First-principles data

Q: What does r2SCAN on r2SCAN+rVV10 geometries give for a Hf atom (bonded to 4 Cl, and to 2 O of the surface) of intact adsorbed HfCl4 on bare m-HfO2(001) surface (coverage 0.95 per nm²) (remark: the surface is metastable, as it has a lower form; partly dissociated, with a bond stretched by over 18%; a bond of the surface opens)?
A: The Q_Bader of Hf (ground state) is 2.47 e, the q_Bader(Hf) with the core hole (hole charge included) is 2.52 e and the gain in QTAIM electron population of the adsorbate due to the core hole (exaggerates the charge transfer) is 0.42.